PBEsol run on tetragonal ordered AlAs₀.₈Sb₀.₂ (space group #119), uniaxial [001] strain of -0.5% finished: lowest optical phonon at the zone centre (negative if imaginary) = 57.00 cm⁻¹, mean lattice thermal conductivity at 300 K = 32.46 W/(m K), lattice thermal conductivity across the c axis at 300 K = 38.37 W/(m K), mean lattice thermal conductivity at 300 K with a single isotope of each element = 32.68 W/(m K)
r2SCAN run on L12 AgPd₃, under biaxial strain of -2.25% in the (001) plane, other dimensions fixed (remark: doubtful) finished: mean Fermi velocity = 3.259 10⁵ m/s